Calculated properties

r2SCAN+rVV10//rev-vdW-DF2 run on scission of surface-bound CH3C into surface-bound CH3 and a carbon adatom on the Ni/Si termination of NiSi(111) (remark: not checked against measurements; the surface itself rearranges) finished: reaction energy with each species adsorbed separately = -0.30 eV
optB88-vdW//rev-vdW-DF2 run on Ru(acac)2* + O* → Ru(CH3C(O)CHC(CH2)O)(acac)* + OH* on Ru(10-15), acac: acetylacetonate (remark: this method puts whole depositions too far uphill) finished: reaction energy with each species adsorbed separately = -0.26 eV
ωB97M-V//r2SCAN+rVV10 run on Si0.5Ge0.5(100) 2×1 with a single H bonded to each dimer atom, etch step (*Ge)2(*SiH)GeH + H2O2(g) → (*Ge)2GeH(OH) + *SiH(OH) (H2O2 breaking the Ge-Si dimer bond), A = 1.22 nm² per surface cell (remark: not checked against measurements; one random arrangement of the alloy) finished: reaction energy referenced to the separated reactants = -4.73 eV
HSE06-D3(BJ)//r2SCAN+rVV10 run on amorphous Al2O3 surface with an OH density of 7.2 nm⁻², reaction O-H* + MoO2Cl2 → O-MoO2Cl* + HCl at a full inhibitor layer of butylamine (bound by BuNH2 + OH* → C4H10N* + H2O; 3.6 per nm²), slab cell with a surface area of 1.11 nm² (remark: not checked against measurements; one patch of a glass that a learned potential made; the slab has a lower form) finished: reaction energy to the adsorbed products, relative to the separated reactants = -0.64 eV
ωB97M-V//r2SCAN+rVV10 run on amorphous HfO2 with 6.7 OH per nm², reaction [C4H10N]* + HfCl4 → Cl* + [C4H10N]HfCl3 at a full inhibitor layer of butylamine (bound by BuNH2 + OH* → C4H10N* + H2O; 4.2 per nm²), less one molecule per cell,, 1.19 nm² cell (remark: not checked against measurements; in the adsorbed product the ligand only bridges to the surface; one patch of a glass that a learned potential made) finished: reaction energy to the adsorbed products, relative to the separated reactants = -1.65 eV
optB88-vdW//r2SCAN+rVV10 run on H-terminated Si(110) (one H per top-layer Si atom), reaction Si-H* + BuSH → Si-SBu* + H2 (BuSH = butanethiol), slab cell with a surface area of 1.25 nm² (remark: not checked against measurements) finished: reaction energy to the adsorbed products, relative to the separated reactants = -0.90 eV, energy of the separated products relative to the separated reactants = -0.84 eV, desorption energy of the gaseous by-product = 0.07 eV
r2SCAN+rVV10//rev-vdW-DF2 run on AlHI(ads) → AlH(ads) + I(ads) on CoAl(110) with mixed Al/Co termination (remark: this method puts whole depositions too far uphill; the slab's lower magnetic state isn't used) finished: reaction energy with each species adsorbed separately = -0.05 eV
r2SCAN+rVV10//rev-vdW-DF2 run on Ta(NH2)F(ads) → TaF(ads) + NH2(ads) on ε-TaN(10-11) (N termination) (remark: this method puts whole depositions too far uphill) finished: reaction energy with each species adsorbed separately = -0.05 eV
RPBE//rev-vdW-DF2 run on AlH(CH3)2Cl* + Ir(CO)3* → Al(CH3)2Cl* + IrH(CO)3* on IrAl(110) (Al/Ir termination) (remark: this method puts whole depositions too far uphill; a bond is so stretched that an adsorbate may be little more than its pieces) finished: reaction energy with each species adsorbed separately = 0.43 eV
RPBE//rev-vdW-DF2 run on reaction of adsorbed Al(CH3)3 with adsorbed TiBr4 to give adsorbed Al(CH3)3Br and adsorbed TiBr3 on Al-terminated γ-TiAl(110) (remark: this method puts whole depositions too far uphill; may include the slab's own magnetism) finished: reaction energy with each species adsorbed separately = 0.12 eV
optB88-vdW//rev-vdW-DF2 run on reaction CH3N(CH3)CHC(CH2)O* + O* → CH3N(CH2)CHC(CH2)O* + OH* on the Cu(111) surface (remark: not checked against measurements) finished: reaction energy with each species adsorbed separately = -0.07 eV
optB88-vdW//rev-vdW-DF2 run on the reaction COH* → OH* + C* on Rh(111) (remark: not checked against measurements) finished: reaction energy with each species adsorbed separately = 0.53 eV